ordered Cs0.5Rb0.5H [No. 123], -1.2% (110) biaxial strain | HSE06@PBE | computed minimum direct band gap: 3.830 eV
CdGa4P4Se [No. 160] | PET-OMAD-S (machine-learned potential) (remark: without LO-TO splitting) | ω_max(Γ): 360 cm-1